Formula, Space group, Method, Result
CuHf4S8, F-43m, DFT-r2SCAN, field gradient Vzz (Cu) 0.00 ×10²¹ V/m²; field gradient Vzz (Hf) 2.87 ×10²¹ V/m²; field gradient's asymmetry (Hf) 0.00; quadrupole coupling size (Hf) 234 MHz; highest NQR line (Hf) 50.1 MHz
K3AlP2, P-1, r²SCAN+rVV10, theoretical least direct gap 1.03 eV
C10H16N6S, P-1, r²SCAN+rVV10, electron mass (at 20° from [1−10]) 8.7 m_e; electron mass (at 22° from the normal to the bc plane) 10 m_e
Sr2NiZn2As3, P63/mmc, DFT-r2SCAN, "electrons per atom (filled shells, Ni 3d) 9.0; band centre from the Fermi level (filled shells, Ni 3d) -1.25 eV; electrons per atom (filled shells, Zn 3d) 10; band centre from the Fermi level (filled shells, Zn 3d) -7.16 eV; electrons per atom (filled shells, As 4s) 1.8; band centre from the Fermi level (filled shells, As 4s) -10.83 eV"
AcBa2NbO6, R-3, DFT-r2SCAN, formation energy -3.24 eV/atom
T2-molybdenum borosilicide, -, DFT-r2SCAN, interband ε2 (0.5 eV) 151; interband ε2 (0.75 eV) 80; interband ε2 (1 eV) 60; interband ε2 (1.25 eV) 37; interband ε2 (1.5 eV) 26; interband ε2 (2 eV) 15
Ca2MoO6Sr, P21/c, r²SCAN shifted to the HSE06 gap, refractive index at 589 nm (at 5° from c) 2.15; refractive index at 589 nm (along b) 2.19; refractive index at 589 nm (nearly perpendicular to the bc plane) 2.20
Co2CsS2, I4/mmm, DFT-HSE06, theoretical band gap 0.00 eV
Pt2RuTa, P4/mmm, DFT-r2SCAN, states at Fermi level with spin-orbit coupling 0.64 per eV per atom; cohesive energy with spin-orbit coupling 6.62 eV/atom
AmK3O6Ra2, C2/m, DFT-r2SCAN, net magnetic moment 0.33 μB/atom
Ca2GaGe3Ir2, Cm, DFT-r2SCAN, mean Bader basin volume (Ca) 13.3 Å³; mean Bader basin volume (Ir) 23.9 Å³; mean Bader basin volume (Ga) 18.0 Å³; mean Bader basin volume (Ge) 19.7 Å³
H2I2Pa, R-3m, r²SCAN+rVV10, magnetisation 0.10 T; spin polarisation at Fermi level 100 %
NiInSe2, Cc, DFT-r2SCAN, log moment slope with log volume 0.43; hydrostatic bulk modulus 58.3 GPa
Ba6In2Zn, P42/mnm, DFT-r2SCAN, magnetisation 0.008 T; spin polarisation at Fermi level 25 %
BiF8Na2Sr, Pmmm, DFT-r2SCAN, theoretical band gap 0.00 eV
In3LaMg, I-4m2, DFT-r2SCAN, formation energy -0.46 eV/atom
Cl6SnTl2Zn, P1, r²SCAN+rVV10, distance to the next valence band 0.52 eV
ordered Ba3SbI1.5Br0.5, C2/m, r²SCAN+rVV10, nearest neighbours (Ba–Sb) 3.31 Å; nearest neighbours (Ba–Br) 3.39 Å; nearest neighbours (Ba–I) 3.56 Å
MoNbTa, I4mm, DFT-r2SCAN, interband ε2 (0.5 eV) 64; interband ε2 (0.75 eV) 34; interband ε2 (1 eV) 34; interband ε2 (1.25 eV) 37; interband ε2 (1.5 eV) 25; interband ε2 (2 eV) 24
Ag3AuMg4, R-3m, DFT-r2SCAN, resistivity times mean free path along worst axis 11.0 ×10⁻¹⁶ Ω m²
Eu2Si, Pnma, DFT-r2SCAN, net magnetic moment 4.67 μB/atom
CoIr2, I4/mmm, DFT-r2SCAN, nearest neighbours (Co–Ir) 2.60 Å
Br6In4Sn, P4/mnc, r²SCAN+rVV10, mean Bader basin volume (In) 29.0 Å³; mean Bader basin volume (Sn) 21.5 Å³; mean Bader basin volume (Br) 34.8 Å³
Sr2CoB10, Pbam, DFT-r2SCAN, theoretical band gap 0.00 eV